ordered ZnAs1.75P0.25 (P1, No. 1) by B1WC -> median energy of the optical transitions 4.712 eV
ordered Hf0.5Zr0.5S2 (C2/c, No. 15) by rev-vdW-DF2 -> median energy of the optical transitions 3.527 eV
CaFH (F-43m, No. 216) by HSE06+BSE -> median energy of the optical transitions 7.317 eV
Sn2O3 (R-3) by rev-vdW-DF2 -> median energy of the optical transitions 5.625 eV
ordered Cd0.2Mg0.8O (I-4, No. 82) by HSE06 -> median energy of the optical transitions 10.20 eV
ordered Sn0.5Si0.5STe (P2_1, No. 4) by rev-vdW-DF2 -> median energy of the optical transitions 3.696 eV, energy of mixing from SiSTe and SnSTe in the P21/c structure 0.890 meV/atom
Mg2O8STe (P-4m2, No. 115) by r2SCAN -> median energy of the optical transitions 11.54 eV, energy of mixing from MgSO4 and MgTeO4 in the F-43m structure 14.90 meV/atom
montroydite (HgO) (Pnma) by mBEEF -> median energy of the optical transitions 5.640 eV
La4OSSe4 (Amm2, No. 38) by PBEsol -> median energy of the optical transitions 4.779 eV, hole mass (harmonic mean over directions) 0.600 m_e
Cd2TaNbO7 (Cm) by r²SCAN-L -> median energy of the optical transitions 7.615 eV
Cu2ZnSiS2Te2 (Fmm2) by PBEsol -> median energy of the optical transitions 3.823 eV
AgC4Cu3N4O4 (P-1, No. 2) by HSE06+D3(BJ) -> median energy of the optical transitions 6.256 eV
ordered CuGaTe1.5S0.5 (C2, No. 5) by r2SCAN -> median energy of the optical transitions 3.812 eV, energy of mixing from CuGaTe2 and CuGaS2 in the I-42d structure 30.65 meV/atom
Se4TeZr (P2/m, No. 10) by rev-vdW-DF2 -> median energy of the optical transitions 2.273 eV
HgO3Si (R-3c, No. 167) by HSE06 -> median energy of the optical transitions 12.03 eV
ordered Zn0.5Hg1.5V2O7 (C2, No. 5) by r2SCAN -> median energy of the optical transitions 5.801 eV
ordered SrTe0.5Se2.5 (Cmm2, No. 35) by HSE06 -> median energy of the optical transitions 4.701 eV, energy of mixing from SrTe3 and SrSe3 in the P-421m structure -24.63 meV/atom
SrPbCa2Zn2S6 (Amm2) by HSE06 -> median energy of the optical transitions 6.435 eV
BaMoO4 (C2/c, No. 15) by optPBE-vdW -> median energy of the optical transitions 7.520 eV
CsHg2TlTe2Se2 (C2) by LAK -> median energy of the optical transitions 3.750 eV, energy of mixing from CsHg2TlTe4 and CsHg2TlSe4 in the I222 structure 9.675 meV/atom
AgLi5O4 (C2/m, No. 12) by HSE06 -> median energy of the optical transitions 6.440 eV
FNa3Te (Pm-3m, No. 221), S(Te) center, 1 in every 8 substituted by r2SCAN -> median energy of the optical transitions 6.147 eV
TeO2 (Pmc21) by LAK -> median energy of the optical transitions 7.135 eV
Cu2HgSe2SiTe2 (Aem2, No. 39) by PBEsol -> median energy of the optical transitions 2.652 eV
ordered Ge1.5Si1.5N4 (P-6, No. 174) by r2SCAN -> median energy of the optical transitions 9.829 eV
Cd2Nb2O7 (C2/m, No. 12) by HSE06+BSE -> median energy of the optical transitions 7.572 eV
RbCsAu4AsP (F222) by HSE06 -> median energy of the optical transitions 3.152 eV
ordered LiCu3Zr0.5Ti0.5Te4 (F-43m, No. 216) by PBEsol0 -> median energy of the optical transitions 5.646 eV
ScBiGa4Al2N8 (Pm) by BEEF-vdW -> median energy of the optical transitions 5.841 eV
Cs2Rb4Au6SbAs3 (Pm) by r2SCAN -> median energy of the optical transitions 3.536 eV
ordered Ga0.5Al0.5Sb0.5As0.5 (P1, No. 1) by r²SCAN0 (remark: doubtful) -> median energy of the optical transitions 5.149 eV
GeIn2N4Zn (Fmm2, No. 42) by mBJ -> median energy of the optical transitions 7.399 eV